Simulation summary

We ran DFT (PBEsol) on Ba2CdB2O6(100) surface in C2/m (thickness t = 8.5 Å) and found that its surface energy per unit area is 0.72 J/m2.
We ran PET-OMAD-S (machine-learned potential) on a neutral Ti interstitial in Ti7MoC4 in R3m (24-atom cell, from the pure elements) and found that its energy of formation is 4.21 eV.
We ran HSE06 hybrid DFT on a neutral Al vacancy (next to 1 As and 3 P) in In2AlP2As in Cm (36-atom cell) and found that its computed max. energy gap near EF is 0.442 eV, its computed E_LUMO − E_HOMO is 0.291 eV, its total spin magnetic moment of the cell is 0.999 Bohr magnetons and its highest spin moment of any atom is 0.208 Bohr magnetons.
When silver indium sulfide(100) surface in Pna21 (thickness t = 10.5 Å) is calculated with DFT (PBEsol), the surface energy per unit area is 0.40 J/m2.
When In2Ga2STe5 in Cm is calculated with DFT (PBEsol), the density of electronic states g(E) within roughly 0.4 eV on either side of the Fermi level is 0.102 states/eV per atom.
We ran DFT (PBEsol) on an In-on-Sn substitution in Pd5SnP in P4/mmm (site fraction 1/4) and found that its substitution energy E_sub is -0.16 eV.
We ran r2SCAN meta-GGA on Sr7In3O2 in P2/m and found that its density of electronic states g(E) within roughly 0.4 eV on either side of the Fermi level is 0.419 states/eV per atom.
When In5Ga3Te4Se4 in P3m1 is calculated with rVV10, the computed E_LUMO − E_HOMO is 0.060 eV.